Calculated properties

Calculations on GaNbWO6 (space group Cc) with r2SCAN+U yield a density of 5.14 g/cm³ and an energy above competing phases of 166 meV/atom.
Calculations on the yttrium fluoride (0001) surface (space group P-3c1, no. 165) with r²SCAN yield an ionization potential of 9.24 eV.
With RPBE, we obtain for the Ga4ZrTm (001) surface (space group I-4m2, no. 119) an adsorption energy of whole N2 in RPBE of -0.29 eV.
Calculations on AgZrSb2 (space group Pmmn, no. 59) with r²SCAN yield a volume of 23.3 Å³/atom.
Calculations on the neodymium aluminate (100) surface (space group Imma, no. 74) with r²SCAN yield a surface energy of 1.79 J/m2.
Calculations on TcWNb10Bi4O36 (space group P-1, no. 2) with r2SCANh (remark: the magnetic order is undecided) yield a magnetic moment of 0.06 μB/atom.
Calculations on Zn3MgTeS3 (space group Cmc21, no. 36) with r2SCAN+rVV10 yield a magnetic moment of 0.00 μB/atom.
With HSEsol, we obtain for BeZn3Te4 (space group P-43m, no. 215) a volume of 26.4 Å³/atom.
Calculations on the (110) surface of PtIn (space group C2/m) with r²SCAN yield a surface energy of 1.14 J/m2.
Calculations on Pt9Rh3Y4 (space group I4/mmm, no. 139) with r²SCAN yield a shear modulus of 80 GPa and a Young's modulus of 210 GPa.
With r²SCAN, we obtain for zinc uranate (space group Cmmm, no. 65) a mean surface energy of the equilibrium shape of 0.72 J/m², a share of the equilibrium shape on its main form of face of 29 %, a flatness of the equilibrium shape of 1.14, an elongation of the equilibrium shape of 1.33, a sphericity of the equilibrium shape of 0.90 and a formation energy of a 5 nm particle of -2.635 eV per atom.
Calculations on CdHgGeS4 (space group Pc, no. 7) with HSE06+D3 yield a formation energy of -0.47 eV/atom.